Computed values

## ordered Ge0.75Si0.25 [R3m], V_Si^{×} center, 28-site supercell, μ_Ge at the Ge-rich limit
DFT-LDA results
remark: doubtful: it includes the strain energy of another functional's geometry
formation energy E_f: 2.98 eV

## CuAu-ordered InGaP2 [P-4m2], neutral F interstitial, 32-atom cell, from the pure elements
DFT (PBE) results
formation energy E_f: -1.05 eV

## tungsten tetraboride [Immm], V_B^{×} center, (001) biaxial strain ε = +1.5%, 40-atom cell, W-rich limit
r²SCAN+SOC results
remark: doubtful: it includes the strain energy of another functional's geometry
formation energy E_f: 2.21 eV

## C2 Ta1 Ti1 [R-3m], V_Ti^{×} center, pure-element reservoirs, 32-atom supercell
PET-OMat-S (machine-learned potential) results
formation energy E_f: 6.76 eV

## S4 Sn1 Zr1 [P-3m1], V_S^{×} center (next to 3 Zr), pure-element reservoirs, 24-atom supercell
PBE+D3(BJ) results
formation energy E_f: 3.92 eV

## SnSi3Ge4 [R3m], neutral Ge vacancy (site 4 of 4), 32-atom cell, from the pure elements
DFT (PBE) results
formation energy E_f: 1.00 eV

## Pt1 Se1 Te1 [P3m1], V_Pt^{×} center, pure-element reservoirs, 27-atom supercell
DFT (PBEsol) results
formation energy E_f: 2.04 eV

## Mg2SSe [R-3m], neutral Se-on-S antisite, 28-atom cell, from the pure elements
r2SCAN meta-GGA results
remark: doubtful: it includes the strain energy of another functional's geometry
formation energy E_f: 0.40 eV

## ordered Sn0.5Ge0.5S0.5Se0.5 [Pm], V_S^{×} center (next to 2 Ge and 1 Sn), pure-element reservoirs, 32-atom supercell
r²SCAN+rVV10 results
formation energy E_f: 2.52 eV

## arsenic telluride [C2/m], V_Te^{×} center (site 1 of 3), 30-site supercell, μ_Te at the Te-rich limit
PET-OMat-S (machine-learned potential) results
remark: doubtful: it includes the strain energy of another functional's geometry
formation energy E_f: 1.00 eV

## Al2 C1 S1 [Cm], V_Al^{×} center (4-fold site), -1.6% biaxial epitaxial strain on (11-20) (ordered-phase indexing), 32-atom simulation cell, elemental phases as reference
SCAN results
remark: doubtful: it includes the strain energy of another functional's geometry
formation energy E_f: 3.82 eV

## Ge2 Ir1 Ni1 Pd2 [P21/m], Ir_Pd^{×} center (7-fold site), pure-element reservoirs, 24-atom supercell
MACE-MPA-0 (machine-learned potential) results
formation energy E_f: 1.07 eV

## theta-Al2O3 [C2/m], neutral Al vacancy (4-fold site), 30-atom cell, O-rich
DFT (PBEsol) results
formation energy E_f: 4.61 eV

## SnO2 [P42/nmc], neutral F interstitial, 24-atom cell, Sn-rich
DFT (PBE) results
formation energy E_f: 1.31 eV

## SiGe7 [P-42m], neutral Ge vacancy (site 1 of 3), under -1.5% of biaxial strain in the (001) plane, 32-atom cell, Ge-rich
r2SCAN meta-GGA results
remark: doubtful: it includes the strain energy of another functional's geometry
formation energy E_f: 3.34 eV

## Pt3Al [I4/mcm], neutral Pt vacancy (site 1 of 2), 32-atom cell, Pt-rich
DFT (PBEsol) results
formation energy E_f: 2.05 eV

## As1 Ga3 P2 [Cm], Ga_As^{×} center (site 1 of 2), pure-element reservoirs, 36-atom supercell
DFT (PBE) results
formation energy E_f: 2.16 eV

## Na2 Ni1 O2 [Immm], V_Ni^{×} center, pure-element reservoirs, 35-atom supercell
r2SCAN meta-GGA results
formation energy E_f: 3.26 eV

## layered hexagonal aluminum nitride, V_N^{×} center, 32-site supercell, μ_N at the N-rich limit
MACE-MPA-0 (machine-learned potential) results
formation energy E_f: 4.27 eV

## Cd1 O6 Zn5 [P3m1], Zn_i^{×} center, pure-element reservoirs, 36-atom supercell
DFT (PBE) results
formation energy E_f: 1.39 eV

## ordered CuInS1.5Se0.5 [C2], V_S^{×} center (site 1 of 2), pure-element reservoirs, 32-atom supercell
PET-OMat-S (machine-learned potential) results
formation energy E_f: 1.77 eV

## CsHg2 [Fd-3m], neutral Cs vacancy, 24-atom cell, Hg-rich
revTPSS results
remark: doubtful: it includes the strain energy of another functional's geometry
formation energy E_f: 0.17 eV

## Mo2 Nb1 S8 W1 [Pmm2], S_Mo^{×} center (site 1 of 2), pure-element reservoirs, 24-atom supercell
optB88-vdW results
remark: doubtful: it includes the strain energy of another functional's geometry
formation energy E_f: 5.84 eV

## In2AlAsSb2 [P3m1], neutral H interstitial, under +2% of biaxial strain in the (0001) plane (on the ordered crystal's own axes), 24-atom cell, from the pure elements
DFT (PBEsol) results
remark: doubtful
formation energy E_f: 1.00 eV

## gahnite (zinc aluminate), V_O^{×} center, pure-element reservoirs, 28-atom supercell
DFT-LDA results
remark: doubtful: it includes the strain energy of another functional's geometry
formation energy E_f: 6.50 eV

## 2H-molybdenum disulfide [P63/mmc], S_i^{×} center, 24-site supercell, μ_Mo at the Mo-rich limit
PET-OMat-S+D3(BJ) (machine-learned potential) results
remark: doubtful: the cells may differ in a second way, such as a distortion that only some of them made, so their differences needn't come from the stated change
formation energy E_f: 3.95 eV

## TiTaW [Imma], neutral Ti vacancy, 36-atom cell, from the pure elements
r2SCAN meta-GGA results
remark: doubtful: it includes the strain energy of another functional's geometry
formation energy E_f: 2.47 eV

## InAlN2 [I-42d], neutral Al-on-In antisite, 32-atom cell, from the pure elements
PET-OMat-S (machine-learned potential) results
formation energy E_f: -2.44 eV

## Te4 Ti5 [I4/m], Te_Ti^{×} center (12-fold site), 27-site supercell, μ_Te at the Te-rich limit
DFT (PBE) results
formation energy E_f: 0.22 eV

## Ag1 Ge1 La3 S7 [P63], Ag_S^{×} center (site 2 of 3), pure-element reservoirs, 24-atom supercell
rSCAN results
remark: doubtful: it includes the strain energy of another functional's geometry
formation energy E_f: 4.36 eV

## Bi1 Ge1 Sb1 Se4 [R3m], Se_Sb^{×} center, pure-element reservoirs, 28-atom supercell
PET-MAD-S 1.6 (machine-learned potential) results
remark: doubtful: it includes the strain energy of another functional's geometry
formation energy E_f: 1.27 eV

## C1 Hf2 N1 [P-3m1], V_Hf^{×} center, pure-element reservoirs, 36-atom supercell
r2SCAN meta-GGA results
formation energy E_f: 6.06 eV